* Al₃C₆Hf₄ (No. 194): r²SCAN magnetic moment 0.00 μ_B/atom
* CoMo₄Ta₅ (No. 123): PBEsol compression modulus 245 GPa
* InSbSe (100) surface (No. 12): r²SCAN+rVV10 ionization potential 5.35 eV
* SbZr (20-21) surface (No. 194): r²SCAN surface energy 1.02 J m-2
* N₅Ti₆ (No. 12): PBEsol V/N 10.1 A^3/atom
* AlO₆Y₃ (No. 36), S in an interstitial position: the study of a defect (r²SCAN, against HSE06's band edges) ΔH_f of the defect at E_F = E_VBM + E_g/2 in its most favorable growth limit 4.00 eV, interstitial formation energy at mid-gap (elemental reference) 3.54 eV
* thorium tetraboride (221) surface (No. 127): r²SCAN electron work function 3.35 eV
* Hg7Cd24TaTe32 (P-42m): HSE06 calculated band gap E_g 0.00 eV